Compound; Case; Functional; Remark; Quadrupole coupling C_Q of ⁶⁷Zn [MHz]
amorphous InGaZnO4 (cooled at 270 K/ps); Zn atom (bonded to 4 O at 1.94 to 2.08 Å), defect-free, quenched sample 3; HSE06 on r2SCAN geometries; "such values missed their lab check; a learned potential made the glass"; 16.3